DFT results

When tetragonal GaAgGeO₄ in I4̄, No. 82 is calculated with r2SCAN, the lowest zone-center optical phonon frequency (negative if imaginary) is 67.89 1/cm.
When rhombohedral CaGeIn₄O₈ in R3m, No. 160 is calculated with PBEsol, the lowest zone-center optical phonon frequency (negative if imaginary) is 88.80 1/cm, the mean high-frequency relative permittivity is 5.308 and the directionally averaged long-wavelength refractive index is 2.304.
We ran PET-OMAD-S (machine-learned potential) on tetragonal Cu₂NbZrSi₄ in P4mm, No. 99 and found that its lowest zone-center optical phonon frequency (negative if imaginary) is 136.1 1/cm.
We ran r2SCAN on KRhO2 in Fd-3m and found that its lowest zone-center optical phonon frequency (negative if imaginary) is 155.2 1/cm, its Tr(κ_L)/3 at room temperature is 20.66 W/mK and its isotopically pure lattice thermal conductivity κ_pure at room temperature, averaged over x, y and z is 21.16 W/mK.
We ran PET-OMat-S (machine-learned potential) on rhombohedral Al₆GaP₇ in R3m, No. 160 and found that its lowest zone-center optical phonon frequency (negative if imaginary) is 52.29 1/cm, its Tr(κ_L)/3 at room temperature is 47.62 W/mK, its in-plane (⊥ c) lattice thermal conductivity at room temperature is 55.82 W/mK, its lattice thermal conductivity parallel to c (300 K) is 31.21 W/mK and its isotopically pure lattice thermal conductivity κ_pure at room temperature, averaged over x, y and z is 48.08 W/mK.
When LaPd2GeSi in I4mm is calculated with PBEsol, the lowest zone-center optical phonon frequency (negative if imaginary) is 79.18 1/cm.
We ran PBEsol on tetragonal ordered In₀.₆Al₀.₄As in I4̄m2, No. 119 (on the lattice of In3Al2P5) and found that its lowest zone-center optical phonon frequency (negative if imaginary) is 21.93 1/cm.
We ran PBEsol on orthorhombic AgCNS in Pnnm, No. 58 (-0.75% biaxial strain in the (001) plane) and found that its lowest zone-center optical phonon frequency (negative if imaginary) is 17.83 1/cm.
We ran LDA on tetragonal AlBAs₂ in P4̄m2, No. 115 and found that its lowest zone-center optical phonon frequency (negative if imaginary) is 72.07 1/cm.
When tetragonal ordered W₀.₅Mo₀.₅Ru in P4/mmm, No. 123 is calculated with PET-OMat-S (machine-learned potential), the lowest zone-center optical phonon frequency (negative if imaginary) is 110.4 1/cm.
We ran PBEsol on tetragonal Al₃Cu₄W in P4/mmm, No. 123 and found that its lowest zone-center optical phonon frequency (negative if imaginary) is 78.17 1/cm, its 300 K lattice-scattering resistivity in the basal plane is 15.11 μΩ cm, its phonon-limited electrical resistivity ρ_c at room temperature is 22.59 μΩ cm, its electron-phonon coupling constant λ is 0.404 and its electronic mean free path ℓ at room temperature is 12.82 nm.
When tetragonal YLiO₂ is calculated with HSE06, the lowest zone-center optical phonon frequency (negative if imaginary) is -83.39 1/cm.